Computed values

formula & space group & case & theory & remark & result \\
\hline
β-K2SO4-type Ba$_2$SiO$_4$ & - & F$_\text{O}$ center, 4c site at fractional coordinates (0.19, 0.25, 0.43), growth optimized for forming this defect & r2SCAN with HSE06 band edges & - & E$_{form}$ (E$_F$ at midgap) 0.40 eV \\
orthorhombic NiZn$_2$O$_4$(110) surface & Imma, no. 74 & top layer a half-occupied layer of Zn, then ZnNiO$_4$ & r2SCAN & - & average surface stress (f$_{xx}$ + f$_{yy}$)/2 (positive in tension) 1.9 N/m \\
orthorhombic ZnSe$_2$O$_5$(110) surface & Pbcn, no. 60 & top layer O, then Zn & r2SCAN & - & computed E$_{gap}$ at the surface 3.51 eV \\
orthorhombic Sr$_3$BCNCl$_2$(201) surface & Pnma, no. 62 & top layer SrCl (out of Sr$_2$CCl), then N, SrB, SrC (out of Sr$_2$CCl) and CCl, from the bulk band edges & HSE06 & - & electron affinity χ 0.57 eV \\
LiAl(NH2)4 & P21/c & Li vacancy, in equilibrium with the phases into which the crystal would decompose & r2SCAN+rVV10 with HSE06 band edges & further charges may be stable & formation energy at the VBM for charge state 0 2.67 eV; formation energy at the VBM for charge state -1 4.87 eV \\
CdSn$_x$Ge$_{1-x}$As$_2$ (x = 0.75) & I-42d, no. 122 & substitutionally disordered alloy & r2SCAN+rVV10 & - & E$_{mix}$ 4.3 meV atom⁻¹; interaction parameter Ω 0.091 eV per shared site; ρ 5.64 g/cm³; (V − V$_{Vegard}$)/V$_{Vegard}$ 0.0 % \\
InN & - & Zr$_\text{In}$ center, in equilibrium with the host's decomposition products & r2SCAN with HSE06 band edges & further charges may be stable; Its formation energy is below zero at every Fermi level, so either the crystal takes up this defect in bulk, or a competing phase that would limit it isn't listed & E$_{form}$ (E$_F$ at midgap) -0.93 eV \\
monoclinic ZrHg$_3$S$_2$Cl$_6$(001) surface & P2$_1$/c, no. 14 & top layer Hg, then SCl & r2SCAN+rVV10 & - & displacement of surface mercury atoms away from the middle of the slab -0.77 Å \\
AlN & - & (N$_\text{i}$ + H$_\text{i}$) complex & HSE06 & H_i–N_i(-4) may not be converged & E(-4/-2) - E$_{VBM}$ 5.40 eV; E$_{CBM}$ - E(-4/-2) 0.20 eV \\
CrB-type MnB & - & B$_\text{i}$ migration, path: the easiest & r2SCAN on a learned potential's paths & - & migration barrier E$_m$ 1.75 eV \\
orthorhombic CuKS & Pnma, no. 62 & Mn$_\text{Cu}$ center & r2SCAN+rVV10 with HSE06 band edges & - & 300 K emission peak width (FWHM) for capture of a CBM electron by the +1 charge state 0.30 eV \\
β-Ga$_2$O$_3$ & C2/m, no. 12 & (Ti$_\text{Ga}$ + N$_\text{O}$) complex & HSE06 & N_O–Ti_Ga(+5) may not be converged; N_O–Ti_Ga(+4) may not be converged; the host may rearrange around N_O–Ti_Ga(+5) & E(+4/+5) - E$_{VBM}$ 0.50 eV; E$_{CBM}$ - E(+4/+5) 3.68 eV \\
tetragonal ZrYSb(110) surface & I4/mmm, no. 139 & top layer a half-occupied layer of Zr, then YSb & r2SCAN+rVV10 & - & surface energy γ 1.41 J m-2 \\
orthorhombic RhSbS$_3$ & Pnma, no. 62 & excess electron self-trapped as a small polaron & r2SCAN & no self-trapped carrier was found & energy gain of the trapped state over the delocalized state 0.00 eV \\
cubic MnCaF$_6$(100) surface & Fm-3m, no. 225 & top layer F, then CaMnF$_4$ & r2SCAN+U & - & position of filled surface states above the valence band edge 0.41 eV; average surface stress (f$_{xx}$ + f$_{yy}$)/2 (positive in tension) 0.6 N/m \\
zinc-blende BeSe & F-43m, no. 216 & Ga$_\text{Be}$ center, optimal growth conditions for forming the defect & r2SCAN with HSE06 band edges & further charges may be stable & formation energy at the VBM for charge state +1 -1.01 eV; formation energy at the VBM for charge state -1 5.30 eV \\
hexagonal GaAuZr(10-10) surface & P-6m2, no. 187 & top layer a half-occupied layer of Au, then Zr & r2SCAN & - & vacuum work function 4.62 eV \\
monoclinic Al$_4$GeO$_8$ & C2/m, no. 12 & Cr$_\text{Al}$ center, Wyckoff position 4i (0.46, 0, 0.29) & r2SCAN with HSE06 band edges & - & E(+2/+3) - E$_{VBM}$ 0.07 eV; E$_{CBM}$ - E(+2/+3) 5.88 eV; E(+1/+2) - E$_{VBM}$ 0.77 eV; E$_{CBM}$ - E(+1/+2) 5.18 eV; E(0/+1) - E$_{VBM}$ 2.81 eV; E$_{CBM}$ - E(0/+1) 3.14 eV \\
cubic TiCa$_2$SiO$_6$ & Fm-3m, no. 225 & - & r2SCAN & - & NN Si–O separation 1.78 Å; NN Ti–O separation 1.93 Å; NN Ca–O separation 2.62 Å \\
α-FeP$_4$(001) surface & - & top layer a half-occupied layer of P, then P, 2 P and Fe, from the bulk band edges & r2SCAN & - & electron affinity χ 4.29 eV \\
trigonal BaZn$_3$B$_2$O$_6$F$_2$(0001) surface & P-3, no. 147 & top layer Zn, then BO$_3$, from the bulk band edges & HSE06 & - & electron affinity χ 1.37 eV \\
tetragonal Cu$_3$Ni & I4/mmm, no. 139 & paired Cu-on-Ni and Ni-on-Cu antisites, charge: 0 & r2SCAN & - & defect formation energy E$_{form}$ of a closely spaced antisite pair -0.03 eV \\
SrZnAsF & P4/nmm & Pm on Sr's site & r2SCAN with HSE06 band edges & further charges may be stable; 4f levels left out & E(0/+1) - E$_{VBM}$ 1.49 eV; E$_{CBM}$ - E(0/+1) 0.01 eV \\
Si & - & (Sb$_\text{Si}$ + P$_\text{Si}$) complex & r2SCAN & - & E$_{bind}$ (energy cost of separating the pair) for (P$_\text{Si}$-Sb$_\text{Si}$)$^{+2}$ formed from P$_\text{Si}^{+1}$ + Sb$_\text{Si}^{+1}$ -0.56 eV \\